Q: What does r²SCAN+rVV10 give for Na2ZrAs2 (I4_1/acd, No. 142) (no spin)?
A: The density is 3.53 g/cm³ and the E_coh is 3.58 eV per atom.

Q: What does r²SCAN+U give for CrWCl6 (R3, No. 146)?
A: The density is 4.07 g/cm³ and the E_hull (compound itself excluded from the hull) is 140 meV atom⁻¹.

Q: What does r2SCAN give for RbNaBeF4 (P3)?
A: The density is 3.26 g/cm³, the E_hull (compound itself excluded from the hull) is 16 meV atom⁻¹ and the E_coh is 4.57 eV per atom.

Q: What does r2SCAN give for Mn3Cr2O8 (R-3m)?
A: The density is 4.62 g/cm³, the E_hull (compound itself excluded from the hull) is 219 meV atom⁻¹, the E_coh is 5.01 eV per atom and the density of states at the Fermi level is 0.20 per eV per atom.